When the aqueous equilibrium [Zr(OH)4(H2O)2] + C6H9N3O2 ⇌ [Zr(C6H8N3O2)(OH)3] + 3 H2O (ligand, in any protonation state: L-histidinate) is calculated with PBE0-D3(BJ)/SMD//B3LYP-D4 with no outer waters (remark: not checked against measurements, and ωB97M-V/SMD's mean absolute error on binding constants is 9.3 log units), the log K at 25 °C is 11.0.

When the reaction of [NbO(O2)2(H2O)2]⁻ with H2O2 in water to give [Nb(O2)3(H2O)2]⁻ and H2O (ligand, in any protonation state: peroxide) is calculated with ωB97M-V/SMD//B3LYP-D4 with no outer waters (remark: not checked against measurements, and ωB97M-V/SMD's mean absolute error on binding constants is 9.3 log units), the log K at 25 °C is 3.0 and the standard Gibbs free energy change for the reaction at 25 °C is -16.9 kJ mol⁻¹.

We ran r2SCAN-D4/SMD//B3LYP-D4 with no outer waters and a literature proton hydration energy on the reaction [Ru(OH)4(H2O)2] + HSO4⁻ + H⁺ ⇌ [RuO(SO4)(H2O)4] + H2O in aqueous solution (ligand, in any protonation state: sulfate) (remark: not checked against measurements, and ωB97M-V/SMD's mean absolute error on binding constants is 9.3 log units) and found that its log K at 25 °C is 6.3.

We ran LC-ωPBE-D3(BJ)/SMD//B3LYP-D4 with no outer waters on the aqueous complexation reaction [Ge(OH)6]²⁻ + C7H6O3 = [Ge(C7H4O3)(OH)4]²⁻ + 2 H2O (ligand, in any protonation state: salicylate) (remark: not checked against measurements, and ωB97M-V/SMD's mean absolute error on binding constants is 9.3 log units) and found that its log K at 25 °C is 14.4.

We ran LC-ωPBE-D3(BJ)/SMD//B3LYP-D4 with no outer waters on [Zr(OH)2(H2O)6]²⁺ + C6H5NO2 = [Zr(C6H4NO2)(OH)(H2O)5]²⁺ + 2 H2O (aqueous) (ligand, in any protonation state: picolinate) (remark: not checked against measurements, and ωB97M-V/SMD's mean absolute error on binding constants is 9.3 log units) and found that its log K at 25 °C is 6.6.

When the formation of [Hf(C2O4)2(OH)2(H2O)]²⁻ from [Hf(C2O4)(OH)4]²⁻ and C2H2O4 in aqueous solution with release of H2O (ligand, in any protonation state: oxalate) is calculated with DLPNO-CCSD(T)/CBS//B3LYP-D4 plus ωB97M-V/SMD solvation with no outer waters (remark: not checked against measurements, and ωB97M-V/SMD's mean absolute error on binding constants is 9.3 log units), the log K at 25 °C is 18.5.

When the uptake of one C3H7NO3 molecule by [Zr(OH)4(H2O)2](aq) to produce [Zr(C3H6NO3)(OH)3(H2O)](aq) with loss of 2 H2O (ligand, in any protonation state: L-serinate) is calculated with ωB97M-V/C-PCM//B3LYP-D4 with no outer waters (remark: not checked against measurements, and ωB97M-V/SMD's mean absolute error on binding constants is 9.3 log units), the log K at 25 °C is 9.0.